Simulation summary

Within r2SCAN, NaTlSiO4 in Pnma is found to have a density of states effective mass for electrons of 0.41 m_e, an effective density of states in the conduction band at 300 K of 6.7e+18 cm⁻³, a gap to the next-higher conduction band of 1.17 eV, a m$_{h}$* of 3.2 m_e, a hole DOS mass m$_{dh}$ of 5.6 m_e and an effective density of states in the valence band at 300 K of 3.4e+20 cm⁻³.